Simulation summary

| Crystal | Case | Theory | Remark | Result |
|---|---|---|---|---|
| amorphous Al<sub>2</sub>O<sub>3</sub> with a largely disordered PtY overlayer, interfacial oxygen 2 nm⁻² | - | r²SCAN | a learned potential made the glass | work function of the parted electrode 3.310 eV; unrelaxed work of separation 3.752 J/m² |
| amorphous Al<sub>2</sub>O<sub>3</sub> with a Zr<sub>3</sub>Mo overlayer | - | r²SCAN | a learned potential made the glass; this method failed a lab check: effective work function on HfO₂ | effective work function 3.774 eV |
| HfSe<sub>2</sub>(0001)/CdTe(110) interface | - | r2SCAN+rVV10 with HSE06 band edges | - | valence offset (film less substrate) -0.34 eV; conduction offset (film less substrate) -0.64 eV |
| Si(110) contacted by Ru<sub>2</sub>B<sub>3</sub> | - | r²SCAN | - | interface energy 1.07 J/m² |
| C2/c Y2SiO5(20-1) on P-31m Li2ZrF6(10-11) | - | r2SCAN+rVV10 | - | work of separation 1.39 J/m²; shortest distance across 1.93 Å; interface dipole -1.62 eV |
| W substituting for Ti at the interface between C49-TiSi<sub>2</sub>(010) and Si<sub>0.5</sub>Ge<sub>0.5</sub>(001) | 1.62×10¹⁴ atoms/cm² | HSE06 | an idealized interface; the same calculation in r2SCAN failed its lab check | electron barrier 0.47 eV; hole barrier 0.46 eV |
| film of ferroelectric orthorhombic HfO<sub>2</sub>(210) on Mo<sub>2</sub>N(101), which rearranged | - | r2SCAN+rVV10 | this method missed its lab check | static permittivity of the film along the normal 19.6 |
| P4/mmm Ba2Nb5O9(001) on Pnma Sr2Ge(001) | - | r2SCAN+rVV10 with HSE06 band edges | this method failed a lab check: a barrier's change between two metals on one substrate | electron barrier 0.57 eV; hole barrier 0.22 eV |
| film of RuO<sub>2</sub>(100) on cubic CdSe(110) | - | r2SCAN+rVV10 | - | shortest distance across 2.22 Å; interface dipole 0.59 eV |
| corundum-structured In<sub>2</sub>O<sub>3</sub>(11−20) covered by Au(001) | - | r2SCAN+rVV10 | - | spacing 1.96 Å |
| Zn3Al on amorphous HfO2 | - | r2SCAN with HSE06 band edges | a learned potential made the glass; doubtful | hole barrier 4.188 eV |
| IrO<sub>2</sub>(110) covered by Ni(111) | - | r2SCAN+rVV10 | this method failed its lab check | work of separation 2.78 J/m²; work of adhesion (at most twice the metal's surface energy) 2.78 J/m²; contact angle 83 degrees |